DFT results

formula & symmetry & system & theory & remark & formation energy per atom [eV/atom] & expt. \\
\hline
W3O5Se4 & Amm2 & - & optB88-vdW & - & -1.2 & - \\
ordered In$_{0.75}$Ga$_{0.25}$Se & Pm & - & r²SCAN+D3(BJ) & - & -0.7 & - \\
NbSnH$_4$ & R$\bar{3}$m & - & PBEsol & - & 0.1 & - \\
Al$_8$Mn$_4$Y & I4/mmm & - & PBE & - & -0.4 & - \\
Ta$_2$SrBaO$_6$ & Amm2 & - & PBE & doubtful: it includes the strain energy of another functional's geometry & -2.7 & - \\
AlSc$_2$N$_3$ & Immm & - & PET-OMat-S (machine-learned potential) & - & -1.6 & - \\
Al$_2$ScYO$_6$ & P2$_1$/c & - & MACE-MPA-0 (machine-learned potential) & - & -3.2 & - \\
Zn$_3$CuO$_4$ & Pm & - & LDA & doubtful: it includes the strain energy of another functional's geometry & -1.3 & - \\
ZrHfCN & P4/mmm & - & PET-OMAD-S (machine-learned potential) & - & -1.5 & - \\
lead metastannate & Amm2 & - & RPBE & doubtful: it includes the strain energy of another functional's geometry & -1.2 & - \\
silicon pyrophosphate & P2$_1$/c & - & PBE+D3(BJ) & - & -2.1 & - \\
barium titanate & Amm2 & - & rSCAN & - & -3.4 & BaTiO3 (P4mm): formation enthalpy -1659.8 kJ/mol (298 K) \\
PtCu5 & R-3m & - & TPSS & doubtful: it includes the strain energy of another functional's geometry & 0.5 & - \\
Zn$_2$CuO$_3$ & I$\bar{4}$m2 & - & MACE-MPA-0 (machine-learned potential) & - & -1.2 & - \\
zinc blende indium phosphide & F$\bar{4}$3m & - & rSCAN & - & -0.4 & formation enthalpy -88.7 kJ/mol (298 K) \\
manganese disulfide & Pa$\bar{3}$ & spins ferromagnetic & r²SCAN & doubtful: it includes the strain energy of another functional's geometry & -0.5 & MnS2 (hauserite, Pa-3): formation enthalpy -223.8 kJ/mol (298.15 K) \\
GeBi$_2$In$_2$Te$_7$ & P$\bar{3}$m1 & - & rev-vdW-DF2 & - & -0.2 & - \\
TbCrMn11 & Imm2 & - & PBE & - & 0.0 & - \\
Ga$_{16}$Co$_3$Lu$_4$ & P4/mmm & - & PBE & - & -0.5 & - \\
K2LaScTe4 & C2/m & - & PBEsol & - & -1.3 & - \\
lithium gallium telluride & R3m & - & SevenNet-0 (machine-learned potential) & - & -0.6 & - \\
Si$_8$C$_7$Ge & Pm & - & r²SCAN & doubtful: it includes the strain energy of another functional's geometry & -0.1 & - \\
6H-silicon carbide & P6$_3$mc & - & PBEsol & - & -0.3 & formation enthalpy -65.2 kJ/mol (6H, 298 K) \\
NiPdRuSi$_6$ & P3m1 & - & PET-OMat-S (machine-learned potential) & - & -0.3 & - \\
PtZrHfP & P2$_1$/m & - & PW91 & - & -1.2 & - \\
ordered NbS$_{1.5}$Se$_{0.5}$ & P3m1 & - & PBE & doubtful: it includes the strain energy of another functional's geometry & -1.0 & - \\
PbHg5S6 & Pm & - & PBE & - & -0.2 & - \\
AlB3N3Sb & Pmm2 & - & TPSS & doubtful: it includes the strain energy of another functional's geometry & 0.1 & - \\
Pt10AuAlP2 & Pmmm & - & AM05 & doubtful: it includes the strain energy of another functional's geometry & -0.4 & - \\
B$_2$NP & P$\bar{3}$m1 & - & r²SCAN & doubtful: it includes the strain energy of another functional's geometry & -0.2 & - \\
Ba$_6$SiGeO$_{10}$ & I$\bar{4}$2m & - & PBEsol & - & -2.8 & - \\
V2SSe3 & P3m1 & - & LDA & doubtful: it includes the strain energy of another functional's geometry & -0.8 & - \\